First-principles data

ZrNbTe5 in P21/m, no spin by r²SCAN+rVV10 => volume per atom 28.7 Å^3/atom
B2 VRu in Pm-3m, no spin by DFT-r2SCAN => theoretical density 9.48 g/cm3, cohesive energy per atom 5.76 eV atom⁻¹, total density of states (TDOS) at EF 1.482 per eV per atom
orthorhombic N5ScW2 in Cmcm by DFT-r2SCAN => E_f -0.84 eV atom⁻¹
hexagonal AlMn3Ti2 in P63/mmc, (10-12) slab, NM calculation by DFT-PBEsol => work function Φ 4.11 eV
rhombohedral Ca3O4Ti in R-3m by r²SCAN+U => E_f -3.09 eV atom⁻¹
K2MnBr4Cl2 in C2/m by r²SCAN+U+rVV10 => largest atom-resolved magnetic moment 3.35 μB, magnetization 0.00 T, FM stabilisation energy against the most favourable competing order -4 meV per magnetic atom
trigonal CaF2Se4Sn2 in P-3m1 by DFT-r2SCAN => volume per atom 26.8 Å^3/atom
monoclinic O4RuSi in C2 by DFT-r2SCAN => volume per atom 11.5 Å^3/atom
trigonal NbNi3Se5 in P3m1 by r²SCAN+rVV10 => volume per atom 17.6 Å^3/atom
monoclinic Ba2P4SiTi in C2/m by DFT-r2SCAN => volume per atom 26.4 Å^3/atom
orthorhombic GeSnZr in Cmcm by DFT-r2SCAN => E_f -0.49 eV atom⁻¹
MnInGaAlO6 in P1 by DFT-r2SCAN => shear modulus G 64 GPa, Young's modulus of elasticity 170 GPa